First-principles data

amorphous Al2O3 with 7.2 OH/nm², reaction C4H12NOSi* + H* → C4H13NOSi at a full inhibitor layer of bis(dimethylamino)dimethylsilane (bound by SiMe2(NMe2)2 + H* → SiC4H12N* + C2H7N; 1.8 per nm²), simulation cell cross-section 1.11 nm² by rev-vdW-DF2//r²SCAN+rVV10 (remark: r2SCAN+rVV10 missed its lab check on layers' densities and losses; one patch of a glass that a learned potential made; the slab has a lower form) => activation energy barrier 0.39 eV, reaction energy to the adsorbed products 0.32 eV, E_rxn, separated final state 1.56 eV, desorption energy E_des of the gas-phase product 1.24 eV
interstitial B at the coincidence interface of tetragonal MoSi2(110) with β-Si3N4(0001), one solute atom per 0.53 nm², matched at 3:1 surface cells, rotated by 29.9°, Si3N4 strained by 3.1% and 2.8% by RPBE (remark: the same calculation in r2SCAN missed its lab check; an idealized interface, with no sites tried inside the Si3N4; the fracture surfaces are metastable) => effect of solute on work of separation, per solute atom, Rice-Wang (positive = cohesion-enhancing, negative = embrittling), MoSi2-side fracture surface carrying the solute 1.65 eV
gas-phase ligand exchange NbH3Cp2 + Al(CH3)3 → NbH2(CH3)Cp2 + AlH(CH3)2 by transition-state theory with Eckart tunneling on PBE0-D3(BJ)//ωB97X-D3(BJ) (remark: not checked against measurements) => decadic logarithm of the reaction rate constant in cm³ per molecule per second at 100 °C in the high-pressure limit -30.6, decadic logarithm of the reaction rate constant in cm³ per molecule per second at 200 °C in the high-pressure limit -27.4, decadic logarithm of the reaction rate constant in cm³ per molecule per second at 300 °C in the high-pressure limit -25.3, decadic logarithm of the reaction rate constant in cm³ per molecule per second at 400 °C in the high-pressure limit -23.8
gaseous Ir(C2H4), name: (ethylene)iridium by ωB97M-V//ωB97X-D3(BJ) => 2S+1 (ground state) 2